{"formula": "Cd₃SnS₄ (cadmium tin sulfide)", "sg": "I-42m, No. 121", "case": "cell parameters taken from Cd₃SnSe₄", "xc": "r2SCAN", "remark": "without LO-TO splitting", "top zone-centre optical mode [cm^-1]": 233}
{"formula": "Mg₃PtAl₃Si₂ (magnesium platinum aluminum silicide)", "sg": "P-62m, No. 189", "xc": "PBEsol", "B_0 [GPa]": 92}
{"formula": "SbBr₃", "sg": "P-1, No. 2", "case": "under an applied pressure of 1 GPa", "xc": "evGW0@r2SCAN", "theoretical minimum vertical band gap [eV]": 3.198}
{"formula": "Pd-Rh-In compound Pd₂RhIn₃", "sg": "P-3m1, No. 164", "xc": "PBEsol", "cell volume per atom [A^3/atom]": 17}
{"formula": "Hf-Ti-Nb-Sn compound HfTiNbSn", "sg": "P4mm, No. 99", "xc": "r2SCAN", "average DOS within approximately ±0.2 eV of the Fermi level [states/eV per atom]": 0.654, "average electron speed at the Fermi level [10⁵ m/s]": 3.951}
{"formula": "ordered AlAs₀.₂₅Sb₀.₇₅", "sg": "Pmm2, No. 25", "xc": "PET-OMat-S (machine-learned potential)", "B_0 [GPa]": 52}
{"formula": "Y3NbN4", "sg": "Cmmm", "xc": "HSE06", "theoretical VBM–CBM gap [eV]": 0.0}
{"formula": "VHfCS", "sg": "P-6m2, No. 187", "case": "cell parameters taken from HfNbCS", "xc": "PBEsol+SOC", "average DOS within approximately ±0.2 eV of the Fermi level [states/eV per atom]": 0.542}
{"formula": "MgAg2SnS4", "sg": "P-42m", "case": "-2% biaxial strain in the (001) plane", "xc": "PET-OMat-S (machine-learned potential)", "cell volume per atom [A^3/atom]": 24}
{"formula": "Zr₆AlN (zirconium aluminum nitride)", "sg": "R-3, No. 148", "xc": "r2SCAN+D3(BJ)", "average DOS within approximately ±0.2 eV of the Fermi level [states/eV per atom]": 0.840}
{"formula": "Ba₂YTaO₆ (barium yttrium tantalum oxide)", "sg": "C2/m, No. 12", "xc": "WC", "cell volume per atom [A^3/atom]": 15}
{"formula": "ordered AgInTe₀.₅S₁.₅", "sg": "C2, No. 5", "xc": "MACE-MPA-0 (machine-learned potential)", "polycrystalline shear modulus in the Voigt-Reuss-Hill approximation [GPa]": 12.55, "aggregate Young's modulus Y (VRH) [GPa]": 34.27, "polycrystalline Poisson's ratio ν (Hill average)": 0.365, "aggregate compressional wave velocity V_P [km s⁻¹]": 3.425, "v_t (polycrystal) [km s⁻¹]": 1.579, "Debye temperature from elastic constants [K]": 175.3}